Simulation summary

At the r²SCAN level, monoclinic AgLaGe2S6 in #15 (remark: elastically unstable) shows a mass per unit volume of 4.02 g/cc.
At the r²SCAN+U level, ZnCrF5 in C2/c (remark: elastically unstable) shows a mass per unit volume of 4.15 g/cc.
According to r²SCAN, Ba6In5 in Immm has a mass per unit volume of 5.01 g/cc.
According to r²SCAN+rVV10, orthorhombic CoBaSb2 in #63 has a mass per unit volume of 7.02 g/cc.